formula; space group; functional; magnetisation [T]; spin polarisation at Fermi level [%]
Sc2ZrAl3; Imma; r²SCAN; 0.083; 28
Nb3MnRu4; Pmmm; r²SCAN; 0.013; 12
TiRhPdSn; I-4m2; r²SCAN; 0.16; 37
SrCaIrO6; P-31c; r²SCAN; 0.086; 99